Computed values

Within HSE06, tetragonal ordered Ba0.5Ca0.5Te2 (P4/nbm, tetragonal) is found to have a ΔHf of -1.29 eV atom⁻¹.
A (10-10) film of Sc3Pt2Ga3 (about 12 Å thick (on the ordered crystal's own axes), with Ir for the outermost Pt) was studied in HISS, where its theoretical Eg equals 0.00 eV.